First-principles data

- V4C2AsSe in P-6m2, no. 187, lattice parameters set to Ti4C2AsSe values: HSE12s+SOC density of states within about 0.2 eV of the Fermi level 0.493 states/eV per atom
- Mo7Ag in P4/mmm: LAK density of states within about 0.2 eV of the Fermi level 0.792 states/eV per atom
- GaAgCa2 in Fm-3m, no. 225: HSE12s volume 25.8 Å³ per atom
- monoclinic Gd2O3: HSE06 hybrid DFT net moment 2.80 μB per atom
- ZnMgGeSe3S in P1, no. 1: r2SCAN meta-GGA bulk modulus 40 GPa
- Al4GaInN3P3 in Cm, no. 8, +1.5% uniaxial strain parallel to [100]: r2SCAN+D4 volume 15.8 Å³ per atom
- TiBaO3 in R-3, no. 148, lattice parameters set to BaZrO3 values: r2SCAN+D3(BJ)-ATM static permittivity 30.4 [experimental value: unstrained TiBaO3 (perovskite, P4mm): static permittivity 1700 (ceramic)]
- Sr3Ga2S6 in I4/mmm: GGA-PBEsol bulk modulus 57 GPa
- AlGaBAs3 in P3m1, no. 156: GGA-PBEsol (remark: doubtful: the gap is so narrow that the bands may be inverted) mean electron mass 0.09 electron masses
- Y4AsP2Te in Cmmm, no. 65: r2SCAN+SOC energy of formation -1.81 eV per atom
- HgSiF6 in R-3, no. 148, lattice parameters set to HgGeF6 values: PBEsol+D3 (remark: without LO-TO splitting) top optical phonon 687 cm⁻¹
- Nb5Mn2 in R-3m, no. 166: optB88-vdW density of states within about 0.2 eV of the Fermi level 0.830 states/eV per atom